formula & system & method & remark & core-level Rh 3d5/2 binding energy (from the Fermi level, calibrated to one measured line) [eV] & core-level Rh 3d5/2 binding-energy shift (relative to the substrate's own line) [eV] \\
\hline
clean Rh(111) surface & surface Rh atom (bonded to 9 Rh, and to N of the adsorbate; 0.1 Å above the adsorbate-free surface's top heavy atom; one of 3 alike) beside the adsorbed product of the step NMe2* → NMe* + CH3* (earlier: NMe2 is adsorbed alone), surface concentration Γ = 1.01 nm⁻² & PBEsol ΔSCF on r2SCAN+rVV10 geometries & its lab check passed, but had no case like this; the product may have lower forms & 307.17 & -0.05 \\